crystal, symmetry, theory, sum of infrared (IR) band intensities [km/mol]
hexagonal diamond Si, P63/mmc, r2SCAN, 0.00